Calculated properties

| crystal | symmetry | system | method | result |
|---|---|---|---|---|
| monoclinic O3 S1 | P2_1/c, #14 | (001) biaxial strain, ε = +1.5% | rVV10 | strain energy per atom 0.860 meV per atom; mean in-plane normal stress in the tension-positive convention 0.666 GPa |
| monoclinic Ge3 Mo1 Si1 V1 | Cm, #8 | - | HSE12 | DOS within ~0.4 eV of EF 0.273 states/eV per atom; mixing energy relative to VMoSi4 and VMoGe4 in the C2/m structure 16.83 meV per atom |
| triclinic As1 Mg2 P7 | P1, #1 | - | r2SCAN meta-GGA | lowest zone-center optical phonon frequency (negative if imaginary) 115.3 cm-1 |
| trigonal Cl6 Mg1 Rb1 Sb1 | P312, #149 | - | PET-OMAD-S (machine-learned potential) | VRH shear modulus G 5.60 GPa; E_Hill 14.99 GPa; stiffness matrix element C11 29.94 GPa; stiffness matrix element C12 17.79 GPa; stiffness matrix element C13 10.75 GPa; stiffness matrix element C33 14.66 GPa |